Compound	Space group	Method	Remark	Energy relative to the composition-weighted average of InSbSe and GaSbSe in their Pm forms [meV atom⁻¹]
monoclinic InGaSb2Se2	Pm, No. 6	LDA	doubtful: it includes the strain energy of another functional's geometry	8.581